gaseous MnCp(CO)(SMe2), name: carbonyl(cyclopentadienyl)(dimethyl sulfide)manganese; ωB97M-V//ωB97X-D3(BJ) (remark: the singlet is spin-contaminated, so the true gap is probably about twice this); ΔE_elec(singlet − triplet): 0.37 eV